1. tetragonal Ba5Zr2Ti2NbN10 [P4]: r2SCAN+rVV10 bulk modulus 115 GPa
2. tetragonal GaSiSb [P41212], (210) surface plane: r²SCAN surface energy 0.81 J/m²
3. TiSn4S6 [Cc]: a fit to the RPA's screening (on r2SCAN's bands) inverse range of the screening 1.18 Å⁻¹
4. orthorhombic NaCoPdO4 [Imma], (110) surface plane, no spin: r²SCAN ionization potential 5.05 eV
5. monoclinic Rb4SnO4 [P21/c], start: r²SCAN: G₀W₀@r2SCAN least direct gap by G0W0 from r2SCAN 4.82 eV, excess of the least direct gap over the band gap by G0W0 from r2SCAN 0.05 eV
6. orthorhombic U8NbMo2Tc [Pmmm]: r2SCAN+rVV10 energy of formation 0.00 eV per atom
7. orthorhombic AlIr5V6O24 [Imm2]: HSE calculated band gap with spin-orbit coupling 1.99 eV, density 6.42 g/cm³, energy above competing phases 22 meV/atom
8. orthorhombic BaCu2O4 [Pnma]: r2SCAN+U volume 15.7 Å³ per atom
9. orthorhombic stannous oxide (SnO) [Cmce]: rev-vdW-DF2 calculated band gap 1.38 eV [measured: SnO (P4/nmm): band gap 0.7 eV (indirect, optical absorption)]
10. Ir3Zn2Al [P-3m1]: GGA-PBEsol energy of formation -0.42 eV per atom
11. tetragonal Au5ZnSi [P4/mmm]: r²SCAN net moment 0.00 μB per atom
12. cubic Na3(CN2)(N3) [Pm-3m]: SCAN calculated least direct gap 3.24 eV
13. Cs4B6Bi3Sb8 [F23]: HSE net moment 0.00 μB per atom
14. orthorhombic Tl2CuAuO2 [F222], (111) surface plane: r2SCAN+U surface energy 0.29 J/m²
15. orthorhombic GeOS [I212121], (011) surface plane: r²SCAN surface energy 0.64 J/m²
16. Rb2O2 [Immm]: r²SCAN volume 22.1 Å³ per atom
17. KTmO2 [P63/mmc]: HSE (remark: 4f moments left out) net moment 0.00 μB per atom
18. cubic Fe3Pt [Pm-3n], (210) surface plane: r²SCAN work function 4.50 eV
19. cubic Li2CuAs [F-43m]: r²SCAN calculated band gap 0.93 eV
20. rhombohedral InGeTe2 [R-3m], (10-11) surface plane: r2SCAN+rVV10 work function 4.35 eV
21. CaHf3B8 [P6/mmm]: r²SCAN energy of formation -0.83 eV per atom
22. hexagonal MgTiTaN3 [P-6m2]: r²SCAN bulk modulus 255 GPa
23. hexagonal Mn2OsN [P-6m2]: r²SCAN volume 10.9 Å³ per atom
24. monoclinic Y3CS [C2/m]: GGA-PBEsol calculated band gap 0.00 eV